Calculated properties

[HSE06 hybrid DFT] zirconium gold gallium nitride (Zr4AuGaN2) (P-6m2, hexagonal), (11-20) slab, 8.1 Å thick film (remark: doubtful: it includes the strain energy of another functional's geometry): specific surface energy = 1.85 J m⁻²
[MACE-MPA-0 (machine-learned potential)] Pt2AuZn6 intermetallic (C2/m, monoclinic): ΔHf = -0.34 eV/atom
[HISS] niobium cobalt germanide (NbCoGe) (F-43m, cubic) (remark: doubtful): directionally averaged hole effective mass (harmonic mean) = 0.632 mₑ
[BEEF-vdW] BaIr2PdGa4 (R-3m), (11-20) surface, 6.4 Å film: work function φ = 3.97 eV